DFT results

DFT-r2SCAN gives a Zn atom (bonded to 4 O; to 3 O without the defect; 2.79 Å from the defect) at interstitial H (charge -1; as a hydroxyl; nearest metals Ga at 2.5 Å, In at 2.6 Å, Zn at 2.8 Å, In at 3.0 Å and In at 3.1 Å) in low-density amorphous InGaZnO4 (5.24 g/cm³) (remark: such values missed their lab check; a learned potential made the glass; metals trap two of the electrons, and in HSE06 such forms are almost never as stable as charge +1) a ⁶⁷Zn C_Q of 46.8 MHz and an asymmetry parameter η of the electric field gradient tensor of 0.52.